Task: estimate the r2SCAN+U result for Cs2LiTiF6 (space group C2/m).
Answer: electron DOS effective mass 23 m_0, conduction-band effective DOS at 300 K 2.7e+21 cm⁻³, CB1–CB2 separation within the CBM spin channel 0.02 eV, E_CBM(opposite spin) − E_CBM 0.64 eV, hole density-of-states effective mass 17 m_0 and effective density of states in the valence band at 300 K 1.8e+21 cm⁻³

Q: What does r2SCAN+rVV10 give for Cs6Ho21S34Cl (space group C2/m)?
A: The electron DOS effective mass is 1.4 m_0, the conduction-band effective DOS at 300 K is 4.4e+19 cm⁻³, the energy of the next conduction band above the lowest one is 0.03 eV, the hole mass is 2.7 m_0, the hole density-of-states effective mass is 3.8 m_0 and the effective density of states in the valence band at 300 K is 1.8e+20 cm⁻³.

Task: estimate the r2SCAN+rVV10 result for VO2(IO3) (space group Cc).
Answer: electron DOS effective mass 6.4 m_0, conduction-band effective DOS at 300 K 4e+20 cm⁻³, energy of the next conduction band above the lowest one 0.86 eV, hole mass 3.5 m_0, hole density-of-states effective mass 8.8 m_0 and effective density of states in the valence band at 300 K 6.5e+20 cm⁻³

Q: What does r2SCAN+U give for SnWF6 (space group C2/c)?
A: The electron DOS effective mass is 9.6 m_0, the conduction-band effective DOS at 300 K is 7.5e+20 cm⁻³, the CB1–CB2 separation within the CBM spin channel is 0.00 eV, the E_CBM(opposite spin) − E_CBM is 0.97 eV, the hole mass is 4.0 m_0 and the hole density-of-states effective mass is 5.2 m_0.